Calculated properties

With transition-state theory on r2SCAN+rVV10, we obtain for the reaction toluidine → toluidine* (which only swaps a proton with the surface; toluidine = p-toluidine) on a-HfO2 with an OH site density of 6.7 sites/nm² (cell footprint 1.19 nm², gas pressure set to 10 Pa) (remark: this method missed its lab check on sticking probabilities; one patch of a glass that a learned potential made; other bonds change too; the product can fall back, so it assumes a further step that takes 1 s; the step only swaps a proton, and leaves the molecule whole) a log10 of the net turnover frequency in s⁻¹ at 150 °C, neglecting competing reactions of -0.7, a log10 of the net turnover frequency in s⁻¹ at 250 °C, neglecting competing reactions of -0.9, a log10 of the net turnover frequency in s⁻¹ at 350 °C, neglecting competing reactions of -3.0 and a log10 of the net turnover frequency in s⁻¹ at 450 °C, neglecting competing reactions of -4.6. Calculations on the reaction O-H* + MoO2Cl2 → O-MoO2Cl* + HCl at a full inhibitor layer of (dimethylamino)trimethylsilane (bound by SiMe3(NMe2) + H* → SiC3H9* + C2H7N; 2.7 per nm²), less one molecule per cell, on amorphous MoO3 with 4.1 OH/nm² (model of the native oxide on Mo) (cell footprint 1.46 nm², gas pressure set to 10 Pa) with transition-state theory on HSE06-D3(BJ)//r2SCAN+rVV10 (remark: not checked against measurements; a structure isn't fully relaxed; from a constrained structure, not a true saddle; one patch of a glass that a learned potential made; with estimated vibrations) yield a log10 of the net turnover frequency in s⁻¹ at 250 °C, neglecting competing reactions of 1.5, a log10 of the net turnover frequency in s⁻¹ at 400 °C, neglecting competing reactions of 1.0 and a log10 of the net turnover frequency in s⁻¹ at 550 °C, neglecting competing reactions of 0.6. With transition-state theory on HSE06-D3(BJ)//r2SCAN+rVV10, we obtain for the reaction Mo(CO)6 → Mo(CO)5* + CO on methylated amorphous SiO2 (a model of SiOCH), with 2.8 Si-CH3 and 1.4 OH per nm² (1.45 nm² cell, gas at 10 Pa) (remark: r2SCAN+rVV10 missed its lab check on sticking probabilities; one patch of a glass that a learned potential made; the slab may have a lower form) a log10 of the net turnover frequency in s⁻¹ at 150 °C, neglecting competing reactions of -7.8, a log10 of the net turnover frequency in s⁻¹ at 250 °C, neglecting competing reactions of -6.2, a log10 of the net turnover frequency in s⁻¹ at 350 °C, neglecting competing reactions of -5.1 and a log10 of the net turnover frequency in s⁻¹ at 450 °C, neglecting competing reactions of -4.3. With transition-state theory on optB88-vdW//r2SCAN+rVV10, we obtain for the reaction N-H* + HfCl4 → N-HfCl3* + HCl at a full inhibitor layer of CF3COOH (bound by CF3COOH + NH2* → C2O2F3* + NH3; 3.4 per nm²), less one molecule per cell, on amorphous Si3N4 with 4.3 NH2 and 4.3 NH per nm² (1.16 nm² cell, gas at 10 Pa) (remark: not checked against measurements; its edge-sharing tetrahedra may be unusually reactive; one patch of a glass that a learned potential made; the slab has a lower form; with estimated vibrations) a log10 of the net turnover frequency in s⁻¹ at 150 °C, neglecting competing reactions of 1.0, a log10 of the net turnover frequency in s⁻¹ at 250 °C, neglecting competing reactions of 0.6 and a log10 of the net turnover frequency in s⁻¹ at 350 °C, neglecting competing reactions of 0.3. Calculations on the reaction MoOCl4 → MoOCl3* + Cl* at a full inhibitor layer of pyridine (bound by pyridine → C5H4N* + ½ H2; 4.7 per nm²) on pristine W(110) (cell footprint 1.48 nm², gas pressure set to 10 Pa) with transition-state theory on rev-vdW-DF2//r2SCAN+rVV10 (remark: not checked against measurements; each molecule is taken to wait as the bound ion; the adsorbed precursor is ionized, so this holds only at about one per cell; the inhibitors move aside, over an unknown barrier; the product can fall back, so it assumes a further step that takes 1 s; with estimated vibrations) yield a log10 of the net turnover frequency in s⁻¹ at 250 °C, neglecting competing reactions of -11.8, a log10 of the net turnover frequency in s⁻¹ at 400 °C, neglecting competing reactions of -9.5 and a log10 of the net turnover frequency in s⁻¹ at 550 °C, neglecting competing reactions of -8.4. Calculations on the reaction CHO2* + H2 → HCOOH + H* at a full inhibitor layer of HCOOH (bound by HCOOH + OH* → CHO2* + H2O; 4.5 per nm²) on amorphous Al2O3 with 7.2 OH per nm² (1.11 nm² cell, gas at 10 Pa) with transition-state theory on r2SCAN+rVV10 (remark: this method missed its lab check on layers' densities and losses; one patch of a glass that a learned potential made; the loss may only thin the layer; the slab has a lower form) yield a log10 of the net turnover frequency in s⁻¹ at 150 °C, neglecting competing reactions of -20.1, a log10 of the net turnover frequency in s⁻¹ at 250 °C, neglecting competing reactions of -14.8, a log10 of the net turnover frequency in s⁻¹ at 350 °C, neglecting competing reactions of -11.2 and a log10 of the net turnover frequency in s⁻¹ at 450 °C, neglecting competing reactions of -8.7. Calculations on the reaction H2 → H* + H* on clean (110) surface of NiAl (cell footprint 0.92 nm², gas pressure set to 10 Pa) with transition-state theory on rev-vdW-DF2//r2SCAN+rVV10 (remark: r2SCAN+rVV10 missed its lab check on barriers; assumes that the H is carried off) yield a log10 of the net turnover frequency in s⁻¹ at 150 °C, neglecting competing reactions of 1.1, a log10 of the net turnover frequency in s⁻¹ at 250 °C, neglecting competing reactions of 1.5, a log10 of the net turnover frequency in s⁻¹ at 350 °C, neglecting competing reactions of 1.8 and a log10 of the net turnover frequency in s⁻¹ at 450 °C, neglecting competing reactions of 2.1. With transition-state theory on optB88-vdW//r2SCAN+rVV10, we obtain for the reaction SiMe3(NMe2) → C5H14NSi* + H* (by C-H scission, on the surface's metal atoms; SiMe3(NMe2) = (dimethylamino)trimethylsilane) on O-precovered Ru(0001) (θ = 0.25 ML, hcp hollows, 2×2 structure) (cell footprint 1.01 nm², gas pressure set to 10 Pa) (remark: r2SCAN+rVV10 missed its lab check on sticking probabilities; assumes that the H is carried off) a log10 of the net turnover frequency in s⁻¹ at 150 °C, neglecting competing reactions of 4.4, a log10 of the net turnover frequency in s⁻¹ at 250 °C, neglecting competing reactions of 4.3, a log10 of the net turnover frequency in s⁻¹ at 350 °C, neglecting competing reactions of 4.2 and a log10 of the net turnover frequency in s⁻¹ at 450 °C, neglecting competing reactions of 3.8.